First-principles data

Calculations on PdPtBr6 (space group P-31m) with r2SCAN+rVV10 yield a size of the spin moment per palladium atom with spin-orbit interaction included of 1.05 μ_B. With r²SCAN, we obtain for Y3MgCu2AgIn2 (space group Amm2, orthorhombic) a bare intraband plasma frequency ħω_p of 3.66 eV, an unscreened plasma energy (minimum over polarisation directions) of 2.70 eV, a lowest plasmon energy of 12.12 eV, a plasmonic quality factor −ε1/ε2 at 633 nm of 0.10, a solar energy absorption of an opaque layer of 42 % and a daylight transmittance of a 10 nm film of 26 %. Calculations on Na2RuNbO6 (space group P2_1/c, monoclinic) with r²SCAN yield a density of states at the Fermi energy of 0.027 per eV per atom. With r2SCAN+rVV10, we obtain for Nb3TeI7 (space group P3m1, trigonal) an energy offset between the first and second valence bands of 0.00 eV. With r²SCAN, we obtain for Ba2Cu3F10 (space group C2/m, monoclinic) a formation energy of -2.78 eV per atom. Calculations on Ba2Zr3S8 (space group C2/m, monoclinic) with r2SCAN+rVV10 yield a ΔE_hull of 52 meV per atom, an energy of cohesion of 5.64 eV per atom and a crystal density of 3.76 g/cm³. With r²SCAN, we obtain for CaSc5Pt6 (space group Cmmm, orthorhombic) a volume of 18.2 Å3/atom. With r2SCAN+U, we obtain for ZnInMoF6 (space group P312, trigonal) a calculated electronic band gap of 3.61 eV.